DFT results

Crystal & Symmetry & System & Theory & Remark & Isotropic ²⁹Si hyperfine coupling a [MHz] & Axial ²⁹Si hyperfine coupling b (A∥ = a + 2b) [MHz] \\
\hline
4H-SiC & P63mc & Be on Si's site next to Ge on Si's site, 4H polytype, charge -1, spin 1/2, on the hexagonal site of Si and the hexagonal site of Si, about C1 symmetry, nucleus: Si with 4 C at 1.86 to 1.90 Å, 1.86 Å from the atom with the most spin & r2SCAN on HSE06 geometries & the isotropic part lacks core polarization & 26.4 & -1.30 \\
Si & - & Au–Se defect pair (AuSi–SeSi), charge +1, spin 1, about C3v symmetry, nucleus: Si with 3 Si at 2.33 to 2.34 Å and 1 Au at 2.40 Å, 2.4 Å from the atom with the most spin, mean of 3 alike & DD-PBE0 on HSE06 geometries & the ground state is unsure; the isotropic part lacks core polarization & -38.9 & -14.1 \\
beta-Si3N4 & P6_3/m & Ge–P defect pair (GeSi–PSi), charge 0, spin 1/2, about C1 symmetry, nucleus: Si with 4 N at 1.74 Å, 4.52 Å from the atom with the most spin & r2SCAN on HSE06 geometries & this charge is never the stable one; the isotropic part lacks core polarization & -16.3 & -0.91 \\